DFT results

1. isolated Co adatom on Cu(100) with 25% Bi in the top layer: r2SCAN+rVV10 (remark: the added element's arrangement is assumed) distance to the nearest Cu atom (at the easiest hop's saddle) 2.30 Å, height above the clean surface's outermost atom (at the easiest hop's saddle) 1.21 Å, Bader charge (at the easiest hop's saddle) 0.17 e, magnitude of its Hirshfeld spin moment (at the easiest hop's saddle) 2.09 μB